Calculated properties

| compound | space group | functional | remark | result | lab value |
|---|---|---|---|---|---|
| P6/mmm ScB2(10-11) on F-43m BN(110) | - | r2SCAN+rVV10 | - | d$_{min}$ (film–substrate) 1.69 Å; interface dipole Δ -1.13 eV | - |
| Fm-3m SrTe(100) on Fm-3m CaO(100) | - | r2SCAN+rVV10 with HSE06 band edges | - | valence band step from CaO to SrTe 1.72 eV; conduction band step from CaO to SrTe -1.40 eV | - |
| a-TiO$_{2}$/4H-SiC | - | dielectric-dependent PBE0 | a learned potential made the glass | calculated E$_{g}$ (insulator) 4.66 eV | - |
| orthorhombic CaSO$_{4}$ (010)/monoclinic HfZrO$_{4}$ (001) [ferroelectric hafnia (100)] stack | - | r2SCAN+rVV10 with HSE06 band edges | - | valence band step from HfZrO$_{4}$ to CaSO$_{4}$ -0.462 eV; conduction band step from HfZrO$_{4}$ to CaSO$_{4}$ 2.04 eV | - |
| Fm-3m Al(100) on C2/c Lu2SiO5(10-1) | - | r2SCAN+rVV10 | - | d$_{min}$ (film–substrate) 1.88 Å; interface dipole Δ 1.06 eV | - |
| Fm-3m AgBr(100) on Pm-3m BaSnO3(100) | - | r2SCAN+rVV10 with HSE06 band edges | - | valence band step from BaSnO$_{3}$ to AgBr 1.79 eV; conduction band step from BaSnO$_{3}$ to AgBr 1.15 eV | - |
| film of W (110) on AlF$_{3}$ (11$\bar{2}$0) | - | r2SCAN+rVV10 with HSE06 band edges | - | Schottky barrier to the conduction band 3.05 eV | - |
| film of fcc Pt (100) on cubic BaS (100) | - | r2SCAN+rVV10 | - | d$_{min}$ (film–substrate) 2.37 Å; interface dipole Δ 2.73 eV | - |
| PtTeS/PtTe$_{2}$ heterobilayer | - | r2SCAN+rVV10 with HSE06 band edges | unreliable, as it has next to no gap; this method failed a lab check: barrier for holes | valence band step from PtTeS to PtTe$_{2}$ 1.32 eV | - |
| P42/mnm IrO2(110) on Fm-3m CaS(100) | - | r2SCAN+rVV10 with HSE06 band edges | this method failed a lab check: a barrier's change between two metals on one substrate | Schottky barrier to the conduction band 1.97 eV; Schottky barrier to the valence band 1.42 eV | - |
| LiZnBe5BO8 | P-42m | r2SCAN | - | calculated E$_{gap}$ 5.99 eV | - |
| SiC (110) [F$\bar{4}$3m]/ferroelectric orthorhombic ZrO$_{2}$ (110) stack | - | r2SCAN+rVV10 with HSE06 band edges | - | valence band step from ZrO$_{2}$ to SiC 2.45 eV; conduction band step from ZrO$_{2}$ to SiC -0.829 eV | the interface of SiC with ZrO2: conduction band offset = 1.6 eV (ZrO2's edge is the higher, film, SiC is 4H polytype) |
| film of cubic LaSe (100) on hexagonal TiB$_{2}$ (0001), coincidence cell 2 | - | r2SCAN+rVV10 | - | work of interfacial separation 3.09 J m⁻²; d$_{min}$ (film–substrate) 2.60 Å; contact potential difference Φ(LaSe) − Φ(TiB$_{2}$) -4.01 eV | - |
| film of cubic NaF (100) on orthorhombic antiperovskite Sr$_{3}$SiO (010) | - | r2SCAN+rVV10 | - | work of interfacial separation 0.635 J m⁻²; d$_{min}$ (film–substrate) 2.31 Å; interface dipole Δ -0.520 eV | - |
| I4/mmm La2BiO2(101) on P63mc CdSe(10-10) | - | r2SCAN+rVV10 | - | d$_{min}$ (film–substrate) 2.26 Å; interface dipole Δ -2.64 eV | - |
| film of hexagonal Ti (0001) on cubic Li$_{3}$Sb (111) | - | r2SCAN+rVV10 | - | d$_{min}$ (film–substrate) 2.60 Å; interface dipole Δ 2.26 eV | - |
| NaCuTa$_{2}$O$_{6}$ | P4$_{2}$/nmc | r2SCAN | - | bulk elastic modulus 187 GPa | - |
| cubic CaF$_{2}$ (110)/tetragonal CuGaSe$_{2}$ (110) stack | - | r2SCAN+rVV10 with HSE06 band edges | - | valence band step from CuGaSe$_{2}$ to CaF$_{2}$ -5.16 eV; conduction band step from CuGaSe$_{2}$ to CaF$_{2}$ 2.97 eV | - |
| film of cubic LiCl (100) on orthorhombic CsPbBr$_{3}$ (010) | - | r2SCAN+rVV10 | - | work of interfacial separation 0.299 J m⁻²; d$_{min}$ (film–substrate) 2.74 Å; interface dipole Δ -0.162 eV | - |
| film of hexagonal WC (11$\bar{2}$0) on hexagonal Ti (0001) | - | r2SCAN+rVV10 | - | work of interfacial separation 6.19 J m⁻²; d$_{min}$ (film–substrate) 2.24 Å; contact potential difference Φ(WC) − Φ(Ti) 0.0423 eV | - |
| film of rock-salt KF (100) on pyrochlore Gd$_{2}$Ti$_{2}$O$_{7}$ (100) | - | r2SCAN+rVV10 | - | work of interfacial separation 0.659 J m⁻²; d$_{min}$ (film–substrate) 2.05 Å; interface dipole Δ -2.25 eV | - |
| film of tetragonal TiAl (101) on Td-WTe$_{2}$ (001) | - | r2SCAN+rVV10 | - | work of interfacial separation 0.967 J m⁻²; d$_{min}$ (film–substrate) 2.68 Å; contact potential difference Φ(TiAl) − Φ(WTe$_{2}$) -0.279 eV | - |
| tetragonal Dy1 Ni2 Si2 | I4/mmm | r2SCAN | - | bulk elastic modulus 148 GPa | - |
| Hf$_{3}$Si$_{2}$/InAs (110) contact | - | r2SCAN | - | interface energy E$_{int}$ 0.726 J m⁻² | - |
| HfC/ZnSe (001) contact | - | r2SCAN | - | interface energy E$_{int}$ -0.236 J m⁻² | - |
| BaOs gate electrode on a-HfSiO$_{4}$ | - | r2SCAN with HSE06 band edges | a learned potential made the glass; doubtful | Schottky barrier to the valence band 5.11 eV | - |
| Ge$_{2}$Si$_{2}$O$_{7}$ | P2$_{1}$ | r2SCAN | - | volume per atom 15.3 Å³/atom | - |
| I-42d CuInSe2(110) on I-42d CuGaSe2(110) | - | r2SCAN+rVV10 with HSE06 band edges | - | valence band step from CuGaSe$_{2}$ to CuInSe$_{2}$ 0.0641 eV; conduction band step from CuGaSe$_{2}$ to CuInSe$_{2}$ -0.558 eV | - |
| film of tetragonal Mo$_{3}$B$_{2}$ (110) on cubic ZnS (110) | - | r2SCAN+rVV10 | this method failed a lab check: work of separation | work of interfacial separation 2.45 J m⁻² | - |
| film of fcc Rh (110) on tetragonal SnO$_{2}$ (100) | - | r2SCAN+rVV10 | - | d$_{min}$ (film–substrate) 1.95 Å; interface dipole Δ -2.18 eV | - |
| film of tetragonal TiAlN$_{2}$ (001) [rock salt (100)] on cubic KMgF$_{3}$ (100) | - | r2SCAN+rVV10 | this method failed a lab check: work of separation | work of interfacial separation 0.810 J m⁻² | - |
| P3121 GeO2(10-10) on Immm CsS(011) | - | r2SCAN+rVV10 | - | work of interfacial separation 0.893 J m⁻²; d$_{min}$ (film–substrate) 2.36 Å; interface dipole Δ 3.15 eV | - |